layered hexagonal (held flat) ZnO with In on 12.5% of the cation sites and compensating vacancies on 6.25% of the cation sites (stress-free, one quasi-random Zn39In6O48 cell) was studied in HSE06 on r²SCAN+rVV10 geometries (remark: not checked against measurements), where its highest filled level relative to the wurtzite phase's (aligned at the anions) equals -0.22 eV and its lowest empty level relative to the wurtzite phase's (aligned at the anions) equals 0.07 eV.
Within HSE06 on r²SCAN+rVV10 geometries, sphalerite-structure AlN:(In,La) with 16.7 at.% In and 16.7 at.% La relative to all cations (stress-free, one quasi-random Al32In8La8N48 cell) (remark: not checked against measurements) is found to have a highest filled level relative to the wurtzite phase's (aligned at the anions) of -0.11 eV and a lowest empty level relative to the wurtzite phase's (aligned at the anions) of -0.08 eV.
Within HSE06 on r²SCAN+rVV10 geometries, sphalerite-structure GaN:(Zn,Sn) with 16.7 at.% Zn and 16.7 at.% Sn relative to all cations (stress-free, one quasi-random Ga32Zn8Sn8N48 cell) (remark: not checked against measurements) is found to have a highest filled level relative to the wurtzite phase's (aligned at the anions) of -0.29 eV and a lowest empty level relative to the wurtzite phase's (aligned at the anions) of -0.05 eV.
Al$_{0.67}$Sc$_{0.33}$N in the sodium chloride structure with Zn occupying 4.17% of the cation positions and O occupying 4.17% of the anion positions (stress-free, one quasi-random Al30Sc16Zn2N46O2 cell) was studied in HSE06 on r²SCAN+rVV10 geometries (remark: not checked against measurements), where its highest filled level relative to the wurtzite phase's (aligned at the anions) equals 0.88 eV and its lowest empty level relative to the wurtzite phase's (aligned at the anions) equals -0.75 eV.
Within HSE06 on r²SCAN+rVV10 geometries, rock-salt Al$_{0.75}$Sc$_{0.25}$N co-doped with 8.33 at.% Ca and 8.33 at.% Ti (cation basis) (stress-free, one quasi-random Al28Sc12Ti4Ca4N48 cell) (remark: not checked against measurements) is found to have a highest filled level relative to the wurtzite phase's (aligned at the anions) of 0.87 eV and a lowest empty level relative to the wurtzite phase's (aligned at the anions) of -0.68 eV.
Within HSE06 on r²SCAN+rVV10 geometries, rock-salt GaN co-doped with 4.17 at.% Li and 4.17 at.% Ta (cation basis) (stress-free, one quasi-random Ga44Li2Ta2N48 cell) (remark: not checked against measurements) is found to have a highest filled level relative to the wurtzite phase's (aligned at the anions) of -0.07 eV and a lowest empty level relative to the wurtzite phase's (aligned at the anions) of -1.02 eV.